DFT results

An As_{P} center in tetragonal Mn₂BaP₂ (space group I4/mmm) (substitution level 1/10) was studied in SevenNet-l3i5 (machine-learned potential), where its ΔE_sub equals 0.60 eV.
Si substituting for Ga (next to 3 P and 1 Sb) in Ga2PSb (space group P3m1) (1 in 18) was studied in PET-OMat-S (machine-learned potential), where its ΔE_sub equals 1.18 eV.
Within SevenNet-0 (machine-learned potential), a Cu_{Ni} center (4-fold site) in tetragonal Ni₃S₄ (trinickel tetrasulfide) (space group I4₁/amd) (substitution level 1/12) is found to have a ΔE_sub of 0.69 eV.
Within SevenNet-l3i5+D3(BJ) (machine-learned potential), a F_{O} center (site 1 of 2) in tetragonal TaRb₃O₈ (space group I4̄2m) (substitution level 1/16) is found to have a ΔE_sub of -2.56 eV.
Within revPBE+D3(BJ), a Zn_{Ga} center in orthorhombic AlGaAsSb (space group Pmm2) (substitution level 1/8) (remark: doubtful: it includes the strain energy of another functional's geometry) is found to have a ΔE_sub of 0.58 eV.
Sn substituting for Sb in a sheet of GeBiSbTe4 (1 in 4) was studied in DFT-PBEsol, where its ΔE_sub equals -0.18 eV.
Within SevenNet-l3i5 (machine-learned potential), a Cl_{O} center in 2H delafossite silver aluminium oxide (substitution level 1/16) is found to have a ΔE_sub of 2.96 eV.
Within DFT (LDA), a Te_{I} center in orthorhombic InI (indium monoiodide) (space group Cmcm) (substitution level 1/12) is found to have a ΔE_sub of 1.42 eV.
A Cd_{Ga} center in tetragonal GaIn₂P₃ (space group I4̄m2) (at a (001) biaxial strain of -1% (ordered structure's axes), site fraction 1/5) was studied in PET-OMat-S (machine-learned potential), where its ΔE_sub equals 0.94 eV.
Within optB86b-vdW, a Sn_{Ga} center in rhombohedral AlGaSc₂O₆ (space group R3) (substitution level 1/4) (remark: doubtful: it includes the strain energy of another functional's geometry) is found to have a ΔE_sub of 2.54 eV.
Within SevenNet-0 (machine-learned potential), an In_{Al} center (next to 8 Al, 2 Ti and 2 W) in monoclinic Al₆WTi (space group C2/m) (substitution level 1/18) is found to have a ΔE_sub of 1.08 eV.
Within vdW-DF-cx, a P_{Se} center (site 2 of 3) in trigonal Ga₃InTeSe₃ (space group P3m1) (substitution level 1/12) (remark: doubtful: it includes the strain energy of another functional's geometry) is found to have a ΔE_sub of 1.78 eV.
A Cu_{Pb} center in rhombohedral SnPbSSe (space group R3m) (substitution level 1/7) was studied in vdW-DF2 (remark: doubtful: it includes the strain energy of another functional's geometry), where its ΔE_sub equals 1.88 eV.
Within optB88-vdW, a Si_{As} center (site 4 of 4) in triclinic AlGaAs₂ (space group P1) (substitution level 1/16) (remark: doubtful: it includes the strain energy of another functional's geometry) is found to have a ΔE_sub of 1.67 eV.
A Pb_{Ga} center in orthorhombic GaIn₃P₄ (space group Amm2) (1-in-4 doping, with -0.75% equibiaxial strain parallel to (001)) was studied in rSCAN (remark: doubtful: it includes the strain energy of another functional's geometry), where its ΔE_sub equals 1.74 eV.
A Se_{As} center (next to 2 Ga and 2 In) in orthorhombic In₃GaAs₃Bi (space group Amm2) (substitution level 1/12) was studied in DFT-PBEsol, where its ΔE_sub equals -0.24 eV.
Within DFT-r2SCAN, Ga substituting for C (site 2 of 2) in GeC3O8 (space group C2) (1 in 6) (remark: doubtful: it includes the strain energy of another functional's geometry) is found to have a ΔE_sub of -1.86 eV.
An Ag_{Mg} center in cubic Laves phase LaMg₂ (substitution level 1/16) was studied in PET-OMAD-S (machine-learned potential), where its ΔE_sub equals -0.46 eV.
A Cd_{In} center in trigonal Ga₂InBP₄ (space group P3m1) (substitution level 1/4) was studied in DFT-PBE, where its ΔE_sub equals 0.44 eV.
A Bi_{Zn} center in tetragonal ZnBeO₂ (space group I4̄2d) (substitution level 1/8) was studied in AM05, where its ΔE_sub equals 4.84 eV.
Within DFT-PBEsol, a Ga_{Al} center (6-fold site) in orthorhombic Al₂SiO₅ (space group Pnnm) (substitution level 1/8) is found to have a ΔE_sub of 3.05 eV.
A Lu_{Ba} center in tetragonal Bi₆SrBa (space group P4/mmm) (substitution level 1/4) was studied in DFT-PBEsol, where its ΔE_sub equals 0.83 eV.
Within PET-OMat-S+D3(BJ) (machine-learned potential), a Si_{Sb} center (next to 3 Se and 3 Te) in rhombohedral Sb₂SeTe₂ (space group R3m) (substitution level 1/14) is found to have a ΔE_sub of 0.42 eV.
P substituting for Se (site 3 of 3) in a sheet of Sb4Se3Te3 (1 in 6) was studied in PET-OMat-S (machine-learned potential), where its ΔE_sub equals 1.12 eV.
N substituting for O in PbSiO3 (space group Pm-3m) (1 in 24) was studied in PBE+D3(BJ) (remark: doubtful: it includes the strain energy of another functional's geometry), where its ΔE_sub equals 4.15 eV.
A Ga_{Hf} center (site 1 of 2) in trigonal HfSeS (space group P3m1) (substitution level 1/8) was studied in DFT-PBE (remark: doubtful: it includes the strain energy of another functional's geometry), where its ΔE_sub equals 4.19 eV.
An Ag_{Hg} center (site 1 of 2) in tetragonal In₂Hg₅Te₈ (space group I4̄m2) (substitution level 1/10) was studied in DFT-PBE (remark: doubtful: it includes the strain energy of another functional's geometry), where its ΔE_sub equals 0.96 eV.
Within PBE+D3, Sn substituting for Ga in In3GaP2As2 (space group P-4m2) (1 in 4) (remark: doubtful: it includes the strain energy of another functional's geometry) is found to have a ΔE_sub of 0.95 eV.
Pb substituting for Ti (site 2 of 2) in Ti2HfCN2 (space group Imm2) (1 in 10) was studied in DFT-PBEsol, where its ΔE_sub equals 8.25 eV.
A Zr_{Nb} center (next to 3 C and 3 N) in trigonal Nb₂TaCN₂ (space group P3m1) (substitution level 1/8) was studied in DFT-PBE, where its ΔE_sub equals 0.26 eV.
A P_{B} center in hexagonal rhenium diboride (substitution level 1/16) was studied in SevenNet-0 (machine-learned potential), where its ΔE_sub equals 0.88 eV.
Within DFT-PBEsol, an Al_{Si} center in rhombohedral SnMg₂SiO₆ (space group R3) (substitution level 1/4) (remark: doubtful: it includes the strain energy of another functional's geometry) is found to have a ΔE_sub of 1.84 eV.